Calculated properties

When an O atom (bonded to 4 In; 1.88 Å from the defect) at an O vacancy with one H 3.1 Å away (charge -1; as H on metal; the missing O was bonded to 4 In; the metals nearest to the vacant site are In at 1.7 Å, In at 1.9 Å, In at 2.2 Å, In at 3.1 Å and In at 3.7 Å) in amorphous In-Ga-Zn oxide (In:Ga:Zn = 10:1:1) is calculated with HSE06 on r²SCAN geometries (remark: such values missed their lab check; a learned potential made the glass; it may ionize in a larger cell; metals trap two of the electrons, and in HSE06 such forms are almost never as stable as charge +1), the ¹⁷O quadrupole coupling constant (C_Q) is 2.67 MHz.
When the band of the scissor of CH2 bonded to two C (one mode per cell) at the reacting site after the step O-H* + Ru(EtCp)(dmpd) → O-Ru(EtCp)* + Hdmpd (dmpd = 2,4-dimethylpentadienyl) on hydroxyl-terminated monoclinic HfO2(-111) with 2.3 terminal and 2.3 bridged OH per nm² (1.3 nm² cell) is calculated with PBEsol (remark: not checked against measurements; the product may have lower forms), the infrared band strength per cell for out-of-plane polarisation is 1.1 km/mol.
We ran HSE06 on r²SCAN+rVV10 geometries on antipolar orthorhombic (Pbca) HfO2 doped with 6.25 cat.% K, charge-compensated by oxygen vacancies on 4.69% of the O sites (stress-free, one quasi-random Hf30K2O61 cell) (remark: not checked against measurements; the polar phase is strongly distorted) and found that its offset of the highest occupied level from that of the polar Pca2_1 phase, aligned at the anions is -0.32 eV and its CBM position referenced to the CBM of the polar Pca21 phase, using anion alignment is -0.38 eV.
We ran rev-vdW-DF2 on dissociation of adsorbed CCCHC(C)O into adsorbed CHCC and CCO on Al/Cu-terminated η2-CuAl(001) (axis setting b < c < a) (remark: a much lower path may exist) and found that its breaking C–C bond length in the transition state is 2.09 Å, its absolute value of the transition-state imaginary frequency, frozen slab is 366 cm^-1, its total net Bader charge of the adsorbed species in the TS geometry is -3.39 e and its zero-point energy contribution to the forward activation barrier is -0.08 eV.
When substitutional vanadium on the aluminum site in cubic In3AlAs4 (P-43m, cubic) (an ordered alloy) is calculated with HSE06, the d_min(V–As), q = 0 is 2.50 Å and the off-centre displacement of the V atom at charge 0 is 0.01 Å.
We ran rev-vdW-DF2 on the dissociation of adsorbed H2 into 2 H adatoms on Mo(321) at a Cp coverage of 2.4 nm⁻² (1.67 nm² cell) (remark: this method missed its lab check on clean surfaces' barriers; the layer has a lower arrangement that the search missed) and found that its activation barrier relative to the adsorbed reactant is 0.05 eV, its reverse activation energy relative to the separately adsorbed products is 1.06 eV and its E_a,app (from the gas-phase reactant) is -0.34 eV.
When the Sb_Si-S_Si associate in diamond cubic silicon (net spin 0 μB at charge +1 and 1 μB at charge 0) is calculated with HISS (remark: it has rearranged away from the named sites; depends on the cell's size), the mass-weighted lattice relaxation ΔQ between the +1 and 0 charge states is 0.49 amu^½ Å and the maximum atomic displacement between charge states +1 and 0 is 0.05 Å.
When Al on Si's site near the interface of SiO2 on the polar faces of Al0.25Ga0.75N (5.7 Å into the amorphous SiO2 from interface 2, the N face, (000-1), of Al0.25Ga0.75N against SiO2, at a site bonded to 4 O) is calculated with HSE06 (remark: one site in one model; includes a wider rearrangement of the stack; involves a charge at which the stack's own anions bond to each other; not converged with the cell's size; this method missed its lab check), the thermodynamic charge transition level ε(+2/0) referenced to the Al0.25Ga0.75N valence band maximum is 0.59 eV, the distance below the Al0.25Ga0.75N CBM of the Fermi level at which charge states +2 and 0 have equal formation energy is 3.13 eV, the trap energy E_T − E_V for the +2/0 transition, with respect to the a-SiO2 valence band is 1.42 eV and the trap depth below the conduction band of amorphous SiO2, +2/0 transition is 6.05 eV.
We ran ωB97M-V/SMD//B3LYP-D4 with no outer waters on aqueous [Cr(C3H3O4)(H2O)4]²⁺ (octahedral, quartet, ligand bound by 2 carboxyl O, protonated at carboxyl O; ligand, in any protonation state: malonate) and found that its IAO charge on Cr is 1.58 e, its intrinsic-atomic-orbital partial charge of the malonate ligand is -0.40 e, its IAO group charge averaged over the water ligands is 0.21 e, its highest IAO charge on any H atom is 0.453 e and its spin population at the Cr center is 2.92.
We ran r2SCAN on cubic scandium trialuminide (Al3Sc) (Pm-3m, cubic) (L12 structure, under a constant hydrostatic pressure of 8 GPa, in shear on (111) along [11-2], other stresses relaxed, stress and strain counted from the hydrostatic state) and found that its minimum Al–Al distance at maximum stress among atoms that are neighbors in the unstrained crystal is 2.78 Å, its longest Al–Al bond length at peak stress (bonds as defined in the unstrained crystal) is 3.14 Å, its shortest Al–Sc bond length at peak stress among bonds present in the unstrained crystal is 2.78 Å and its d_max(Al–Sc) at peak stress over pairs that are neighbors at zero strain is 3.14 Å.
We ran r²SCAN+rVV10 on Y,Nb-codoped polar orthorhombic HfO2 (Pca2₁) with 6.25% Y and 6.25% Nb on the cation sites ((001) film at 0% biaxial strain, one quasi-random Hf28Y2Nb2O64 cell, lowest unconstrained path found for polarization reversal in 32 formula units) (remark: not checked against measurements) and found that its polarization reversal barrier is 39.1 meV per formula unit.
We ran LAK on r²SCAN geometries on InAlP2 (P-4m2) with S on 6.25% of the P sites (1.4×10²¹ cm⁻³) (ordered alloy, periodic array of neutral dopants, at the undoped r2SCAN lattice, no spin-orbit coupling) (remark: not checked against measurements) and found that its E_V(doped) − E_V(undoped) with the host cores aligned is -0.107 eV, its valence-band-edge spectral weight after doping is 94 %, its proportion of the VBM wavefunction residing on S is 1.8 %, its energy shift of the bottom of the conduction band on doping, with the cores of the host atoms lined up is -0.072 eV, its CBM spectral weight is 88 % and its S-projected weight of the conduction-band edge is 4.6 %.
When substitutional Re (Nb site) at the 1/2⟨111⟩ dislocation of edge character in cubic niobium metal (Nb) (Im-3m, cubic) (Burgers vector 1/2⟨111⟩, line along ⟨112⟩, glide plane (110), one defect per 8.0 Å of line) is calculated with r²SCAN on PBEsol geometries (remark: this method missed its lab check in other metals; only the best place tried, as it's hardly bound or is repelled), the E_b to the dislocation, positive if attractive is -0.10 eV.
We ran G0W0@r²SCAN + r²SCAN relaxation energies on interstitial W in rhombohedral LaAlO3 (R-3c) (remark: a lower state may be missing; spin-orbit coupling matters here, and is left out; less sure for a partly filled d or f shell; r2SCAN misplaces the host's 4f levels; the host's gap may be too narrow; not converged with the cell's size; not checked against measurements) and found that its (-/0) acceptor level above the valence band is 4.71 eV.
We ran r2SCAN on an O atom (bonded to 3 Ga; 3.31 Å from the defect) at an O vacancy holding one H (charge +1; as H on metal; the missing O was bonded to 3 Ga; nearest metals Ga at 1.7 Å, Ga at 2.1 Å, Ga at 2.3 Å, Ga at 3.3 Å and Ga at 3.3 Å) in amorphous-phase Ga2O3 (remark: not checked against measurements; a learned potential made the glass; without the cell's charged background, about 0.2 eV higher per unit of positive charge; with the core hole its sign may differ) and found that its initial-state O 1s core-level binding energy shift relative to the O average in the defect-free film is 0.43 eV and its initial-state ΔBE(O 1s) vs. the same atom without the defect is 0.17 eV.
We ran r²SCAN with semicore states on an O atom (bonded to 3 In at 2.04 to 2.09 Å) (the lower in coupling of 2 such) in amorphous In-Zn-O with In:Zn = 2:1 (defect-free, quenched sample 3) (remark: such values missed their lab check; a learned potential made the glass) and found that its ¹⁷O quadrupole coupling constant (C_Q) is 5.04 MHz.
We ran transition-state theory on r²SCAN+rVV10 on the reaction Si-O + NH3 → Si-NH2 + H-O of one molecule with one Si-O bond in a-SiOₓ (x = 1.5, Si44O66 model) (at one 1.62 Å bond picked as typical, with the attacked Si bonded to 3 O and 1 Si, and the leaving O to 2 Si at an angle of 150° to the bond) (remark: not checked against measurements; the glass is a bond-switching model; no tunnelling or back reaction) and found that its log10(A/s⁻¹) at 900 °C (ZPE term included in A) is 10.7.
When Zn2SnO4 (P4122) with Mo on 3.12% of the Zn sites (7.7×10²⁰ cm⁻³) (periodic array of neutral dopants, site beside 6 O, at the undoped r2SCAN lattice) is calculated with r2SCAN (remark: not checked against measurements), the mean linear eigenstrain of the cell is 0.264 %, the c-axis lattice strain upon cell relaxation is 0.288 %, the in-plane lattice strain (⊥ c) on relaxing the cell is 0.252 %, the linear lattice dilation per unit dopant density is 3.42 Å³ and the calculated strain-only band gap change ΔE_g on doping is -0.034 eV.
We ran r²SCAN+rVV10 on rescaled PBEsol geometries on a large two-dimensional adatom island on the (110) face of cubic copper (Cu) (Fm-3m, cubic) (unreconstructed, Wulff shape at 0 K from the step along [1-10], the step along [1-12] and the step along [001]) (remark: this method missed its lab check; not converged with the slab's thickness or the k-mesh; sensitive to numerical error, as the lowest step costs so little) and found that its ratio of maximum to minimum island width is 6.52 and its proportion of the island's total edge length in steps running along [1-12] is 4 %.
We ran r²SCAN on HSE06 geometries on substitutional vanadium on the silicon site in 3C-silicon carbide (3C polytype, charge -1, spin 1, about Td symmetry, nucleus: Si with 4 C at 1.85 to 1.90 Å, 3.09 Å from the atom with the most spin, mean of 12 alike) (remark: the isotropic part lacks core polarization) and found that its ²⁹Si isotropic hyperfine coupling constant is -17.1 MHz and its axial component b of the ²⁹Si hyperfine tensor (A∥ = a + 2b) is -0.78 MHz.
When an O vacancy near an interface of the HfO2/SiO2/Si(110) stack (0.5 Å into the amorphous SiO2 from interface 1, the upper (110) face of Si against SiO2, total charge +1, reaction: among the atoms of Si-H-Si, a step that breaks Si-H and forms Si-Si and O-H) is calculated with r²SCAN + harmonic transition-state theory (remark: one path at one site in one model; a more direct path may be much lower; more than one step, with one saddle converged; only H's modes are counted; no tunnelling; not checked against measurements), the hydrogen/deuterium rate ratio of the forward reaction at 125 °C is 2.1 and the hydrogen/deuterium rate ratio of the forward reaction at 400 °C is 1.7.
When the dissociation of SiH2I2* into SiH2I* and I* on the Si-terminated C54 TiSi2(111) surface precovered with 15.4 F atoms/nm² (1.36 nm² cell) is calculated with RPBE//rev-vdW-DF2 (remark: the surface itself rearranges; the layer rearranges into a lower form than its reference; the layer has a lower arrangement that the search missed; counts from the reactant's rearranged layer; the top may be too high, as its layer is in a higher form than the reactant's; may include a further rebuilding of the surface; the reactant is unbound in this method, so this means little), the activation barrier relative to the adsorbed reactant is 2.99 eV.
When an O atom (neighbours Zn at 1.98 Å (which has 4 O), In at 2.08 Å (5 O), In at 2.13 Å (5 O), In at 2.54 Å (4 O); 3.09 Å from the defect) at an O vacancy (charge 0; the missing O was bonded to 3 In; nearest metals In at 1.9 Å, In at 2.0 Å, In at 2.1 Å, Zn at 2.9 Å and Ga at 3.4 Å) in melt-quenched amorphous InGaZnO4 (quench rate 3 K/ps) (1 eV broadening, energy scale calibrated to ZnO's measured peak) is calculated with r²SCAN with a full core hole (remark: not checked against measurements; a learned potential made the glass), the cross section at the 1st of 4 maxima in the O K-edge NEXAFS spectrum is 0.91 Mb, the O K-edge XANES peak height (absolute cross section, 2nd of 4 peaks) is 0.96 Mb, the O K-edge XANES intensity at the top of peak 3 of 4 (as a cross section) is 0.71 Mb and the O K-edge NEXAFS peak height (absolute cross section, 4th of 4 peaks) is 0.44 Mb.
When Sn_Ni substitutional defect in amorphous Ni50Zr50 (mean over sites) is calculated with r2SCAN (remark: not checked against measurements; a learned potential made the glass; some hops differ from the host atom's; only 2 sites gave a value; sites were chosen for an easy hop of the host's atom), the binding energy to a neighboring Ni vacancy (positive = attractive) is 0.45 eV.
We ran HSE06 on the Ir_i defect in low quartz (silicon dioxide) (charge 0, spin 1/2, about C1 symmetry, nucleus: Si with 4 O at 1.61 to 1.63 Å, 2.67 Å from the atom with the most spin) (remark: the isotropic part lacks core polarization) and found that its ²⁹Si isotropic hyperfine coupling constant is -3.64 MHz and its axial component b of the ²⁹Si hyperfine tensor (A∥ = a + 2b) is -0.62 MHz.
We ran r²SCAN+rVV10//rev-vdW-DF2 on the reaction Hf(N(CH3)2)2(NH2)(Cp)* → Hf(N(CH3)2)2Cp(NH)* + H* on Hf/N-terminated HfN(100) (remark: the same calculation in rev-vdW-DF2 missed its lab check; the barrier may be too low, as DFT didn't follow the whole path) and found that its activation barrier relative to the adsorbed reactant is 0.90 eV.
When the gas-phase ion-pair formation e⁻ + ScCl2(OtBu) → ScCl(OtBu)⁺ + Cl⁻ + e⁻ is calculated with B2GP-PLYP-D3(BJ)//ωB97X-D3(BJ) (remark: not checked against measurements), the thermochemical reaction threshold ΔE(0 K) is 7.95 eV.
When cubic tungsten (W) (Pm-3n, cubic) (A15 structure, in shear on (001) along [110], other stresses relaxed) is calculated with r2SCAN, the bond length d of the most stretched W–W pair at a shear strain of 17.5% is 3.005 Å, the bond length d of the most stretched W–W pair at a shear strain of 21% is 3.046 Å and the bond length d of the most stretched W–W pair at a shear strain of 24.5% is 3.086 Å.
When the RhCl(CO)2* → RhCl(CO)* + CO* step on a mixed Al/Rh-terminated RhAl(110) slab carrying 4.0 co-adsorbed C2H5 per nm² (1.01 nm² cell) is calculated with harmonic transition-state theory on rev-vdW-DF2 (remark: this method missed its lab check on clean surfaces' barriers; may be too fast, as any rise to the separated fragments isn't counted), the log10 k_f(200 °C) in s⁻¹ is 10.1, the log10 k_f(300 °C) in s⁻¹ is 10.5, the log10 k_f(400 °C) in s⁻¹ is 10.8 and the log10 of the reactive sticking probability at 300 °C, assuming no blocking by the layer is 0.0.
We ran LDA on the polar Pca2₁ phase of HfO2 with 12.5 cat.% Sc and compensating vacancies on 3.12% of O sites (clamped to the polar phase's (111) plane at -2% biaxial strain, in its own lowest orientation, one quasi-random Hf28Sc4O62 cell) (remark: not checked against measurements) and found that its shortest axis of the pseudocubic unit cell is 4.965 Å, its intermediate edge length of the pseudocubic cell is 4.989 Å and its largest pseudocubic lattice parameter is 5.107 Å.
When C2H2 adsorbed on θ-CuAl2(101) (Al/Cu-terminated) is calculated with detailed balance with unit sticking on r²SCAN+rVV10//rev-vdW-DF2 (remark: the same calculation in rev-vdW-DF2 missed its lab check on binding energies), the log10 of the thermal desorption rate constant k_des in s⁻¹ at 200 °C is -6.3, the log10 of the thermal desorption rate constant k_des in s⁻¹ at 300 °C is -2.2 and the log10 of the thermal desorption rate constant k_des in s⁻¹ at 400 °C is 0.6.
When the Y_Zr-Y_Hf associate in HZO (HfZrO4) (Pc, monoclinic) (polar orthorhombic phase, Hf and Zr in alternate (001) planes, charge -1, spin 1/2, about C1 symmetry, nucleus: Hf with 7 O at 2.06 to 2.22 Å, 2.12 Å from the atom with the most spin) is calculated with r²SCAN on HSE06 geometries (remark: this charge is never the stable one), the spin density integrated over the atom's Voronoi cell is -0.011 electrons.